Simulation summary

Task: estimate the GAM result for Bi2LuNaO6 [R3] (remark: doubtful: it includes the strain energy of another functional's geometry).
Answer: energy of formation -1.54 eV per atom

Task: estimate the MS-B86bl result for Fe3Ga2InNb3Ni3 [Imm2] (remark: doubtful: it includes the strain energy of another functional's geometry).
Answer: energy of formation -0.26 eV per atom

Task: estimate the PET-OMat-S (machine-learned potential) result for Ge3La2Ru4Zn [P-4m2].
Answer: energy of formation -0.48 eV per atom

Task: estimate the vdW-DF2 result for AlO4Sb [P3121].
Answer: energy of formation -2.17 eV per atom

Task: estimate the DFT-LDA result for AgCu2Ir [P4/mmm].
Answer: energy of formation 0.17 eV per atom

Q: What does GGA-PBEsol give for AlCoNi [Cmcm]?
A: The energy of formation is -0.37 eV per atom.

Task: estimate the r2SCAN+D3(BJ) result for CdMgSSe [Pm].
Answer: energy of formation -1.18 eV per atom

Q: What does r2SCAN+D3(BJ)-ATM give for Zn4SSe2Te [Pmm2]?
A: The energy of formation is -0.79 eV per atom.